{"compound": "Hf2Nb3MoN6", "space_group": "Amm2", "system": "-1% biaxial strain in the (001) plane", "method": "PBEsol", "density of states within about 0.4 eV of the Fermi level [states/eV per atom]": 0.358, "energy relative to the unstrained cell [meV/atom]": 4.456, "mean in-plane stress, positive in tension [GPa]": -6.613}
{"compound": "Co6NiTa2V2", "space_group": "P3m1", "system": "-3% biaxial strain in the (0001) plane", "method": "r2SCAN+rVV10", "density of states within about 0.4 eV of the Fermi level [states/eV per atom]": 0.762, "energy relative to the unstrained cell [meV/atom]": 36.03, "mean in-plane stress, positive in tension [GPa]": -16.25}
{"compound": "Hf5Se9Te", "space_group": "P3m1", "system": "-1% biaxial strain in the (0001) plane", "method": "TM", "density of states within about 0.4 eV of the Fermi level [states/eV per atom]": 0.156}
{"compound": "SrLa₂Al₂Ge₄", "space_group": "No. 1", "system": "Cm ordering", "method": "r2SCAN", "density of states within about 0.4 eV of the Fermi level [states/eV per atom]": 0.430}
{"compound": "WTa3Te8", "space_group": "P-6m2", "system": "at 8 GPa", "method": "r2SCAN+rVV10", "density of states within about 0.4 eV of the Fermi level [states/eV per atom]": 0.548}
{"compound": "Pd₉Pb₂Ge", "space_group": "No. 164", "method": "PBEsol", "density of states within about 0.4 eV of the Fermi level [states/eV per atom]": 0.437}
{"compound": "Cd6SnSSe6", "space_group": "R3m", "system": "on the lattice of Pb6SnSSe6", "method": "PBEsol", "remark": "doubtful: a control may not isolate what it is meant to, or may not be quite as described", "density of states within about 0.4 eV of the Fermi level [states/eV per atom]": 0.072}
{"compound": "Hf₂RuAl₃", "space_group": "No. 194", "system": "uniaxially strained by +3.6% along [112̄0]", "method": "WC", "density of states within about 0.4 eV of the Fermi level [states/eV per atom]": 0.765}
{"compound": "Pt₂PdMn₃", "space_group": "No. 156", "system": "spin polarization neglected", "method": "vdW-DF-C09", "density of states within about 0.4 eV of the Fermi level [states/eV per atom]": 1.438}
{"compound": "WTiSi₂C₄", "space_group": "No. 156", "system": "P3m1 configuration, 10% heteroatomic pairs", "method": "LDA", "density of states within about 0.4 eV of the Fermi level [states/eV per atom]": 0.308}
{"compound": "FePd₃", "space_group": "No. 123", "method": "rVV10", "density of states within about 0.4 eV of the Fermi level [states/eV per atom]": 1.123, "largest spin moment on one atom [μB]": 3.329, "magnetocrystalline anisotropy (positive for an easy axis) [meV/atom]": 0.012, "magnetocrystalline anisotropy per volume (positive for an easy axis) [MJ/m³]": 0.124, "orbital moment of the most magnetic element [μB]": 0.076, "lab value": "FePd3 (Cu3Au type, Pm-3m): ordered moment 2.72 μB (for Fe, ordered state)"}
{"compound": "NiPdIn2", "space_group": "Pmm2", "system": "+1% biaxial strain in the (001) plane", "method": "PBEsol", "density of states within about 0.4 eV of the Fermi level [states/eV per atom]": 0.425, "energy relative to the unstrained cell [meV/atom]": 1.907, "mean in-plane stress, positive in tension [GPa]": 1.813}
{"compound": "NbPdSi", "space_group": "No. 62", "system": "-1.2% (010) biaxial strain", "method": "r2SCAN", "remark": "doubtful: the average over energy may be far from the value at the Fermi level itself, and can even change the other way", "density of states within about 0.4 eV of the Fermi level [states/eV per atom]": 0.529}
{"compound": "ordered Mo₀.₅W₀.₅B₂", "space_group": "No. 160", "method": "GAM", "density of states within about 0.4 eV of the Fermi level [states/eV per atom]": 0.273, "energy relative to the R-3m order with 14% unlike pairs [meV/atom]": -0.398}
{"compound": "Hf₂MoCo₆Al₃", "space_group": "No. 123", "method": "r2SCAN", "density of states within about 0.4 eV of the Fermi level [states/eV per atom]": 0.333, "spin polarisation near the Fermi level [%]": 58.16, "largest spin moment on one atom [μB]": 1.400}
{"compound": "Ta₅Ga₃", "space_group": "No. 140", "system": "-0.8% (110) biaxial strain", "method": "GAM", "density of states within about 0.4 eV of the Fermi level [states/eV per atom]": 0.584}
{"compound": "Rh₃Cu₂Ag₂", "space_group": "No. 63", "method": "r2SCAN", "density of states within about 0.4 eV of the Fermi level [states/eV per atom]": 0.816, "spin polarisation near the Fermi level [%]": -15.61, "largest spin moment on one atom [μB]": 0.712}
{"compound": "Ga6BP6Sb", "space_group": "R3m", "method": "SOGGA11", "density of states within about 0.4 eV of the Fermi level [states/eV per atom]": 0.090}
{"compound": "NbPtAg₃Pd", "space_group": "No. 12", "method": "HSEsol", "density of states within about 0.4 eV of the Fermi level [states/eV per atom]": 0.525}
{"compound": "SrPd4O8", "space_group": "R-3m", "system": "+3% biaxial strain in the (0001) plane", "method": "r2SCAN", "remark": "doubtful: the average over energy may be far from the value at the Fermi level itself, and can even change the other way", "density of states within about 0.4 eV of the Fermi level [states/eV per atom]": 0.732}
{"compound": "Ru₄Ag₂CuNi₅", "space_group": "No. 8", "system": "Cm configuration, 33% heteroatomic pairs", "method": "PBEsol", "density of states within about 0.4 eV of the Fermi level [states/eV per atom]": 1.531, "spin polarisation near the Fermi level [%]": -1.77, "largest spin moment on one atom [μB]": 0.249, "energy relative to the Cm order with 44% unlike pairs [meV/atom]": 1.180}
{"compound": "TaHf₇N₄", "space_group": "No. 156", "system": "biaxially strained by +1.6% in the (0001) plane, cell otherwise fixed", "method": "AM05", "density of states within about 0.4 eV of the Fermi level [states/eV per atom]": 0.595}
{"compound": "YAgAl", "space_group": "Pnma", "method": "r2SCAN", "density of states within about 0.4 eV of the Fermi level [states/eV per atom]": 0.544, "shear modulus (Hill average) [GPa]": 46.28, "Young's modulus (Hill average) [GPa]": 116.7, "energy relative to the Imm2 structure [meV/atom]": 19.21, "Poisson's ratio (Hill average)": 0.261, "longitudinal speed of sound in a polycrystal [km/s]": 4.978}
{"compound": "Zn₃Cu₃S₅Se", "space_group": "No. 1", "method": "r2SCAN", "density of states within about 0.4 eV of the Fermi level [states/eV per atom]": 0.565}
{"compound": "Sc₂Ti₂Ni₇Pd₅", "space_group": "No. 121", "system": "+1.5% (001) biaxial strain", "method": "r2SCAN", "density of states within about 0.4 eV of the Fermi level [states/eV per atom]": 0.739, "energy relative to the unstrained cell [meV/atom]": 3.902, "mean in-plane stress, positive in tension [GPa]": 3.236}
{"compound": "Sr₃MnN₃", "space_group": "No. 176", "system": "spin polarization neglected", "method": "mBEEF", "density of states within about 0.4 eV of the Fermi level [states/eV per atom]": 0.701}
{"compound": "SnPTe3", "space_group": "P21/m", "method": "PBEsol", "density of states within about 0.4 eV of the Fermi level [states/eV per atom]": 0.365}
{"compound": "ScIn₂SiTe₂", "space_group": "No. 15", "system": "P = 1 GPa", "method": "PBEsol", "density of states within about 0.4 eV of the Fermi level [states/eV per atom]": 0.382}
{"compound": "W₂Ir₃Ru₃", "space_group": "No. 164", "system": "at the lattice parameters of Nb₂Ir₃Ru₃", "method": "PBEsol", "density of states within about 0.4 eV of the Fermi level [states/eV per atom]": 0.605, "shear modulus (Hill average) [GPa]": 201.5, "Young's modulus (Hill average) [GPa]": 500.0, "elastic constant C11 [GPa]": 606.1, "elastic constant C12 [GPa]": 183.0, "elastic constant C13 [GPa]": 166.4}
{"compound": "SrLaCu₂Ge₁₂", "space_group": "No. 139", "system": "+0.5% (100) biaxial strain", "method": "PBEsol", "density of states within about 0.4 eV of the Fermi level [states/eV per atom]": 0.447, "energy relative to the unstrained cell [meV/atom]": -0.271, "mean in-plane stress, positive in tension [GPa]": -0.122}
{"compound": "ordered Zr₀.₅Hf₀.₅N", "space_group": "No. 156", "system": "at the lattice parameters of ZrTiN₂", "method": "r2SCAN", "density of states within about 0.4 eV of the Fermi level [states/eV per atom]": 0.262}
{"compound": "Ti₄BC", "space_group": "No. 74", "method": "MS-B86bl", "density of states within about 0.4 eV of the Fermi level [states/eV per atom]": 0.643}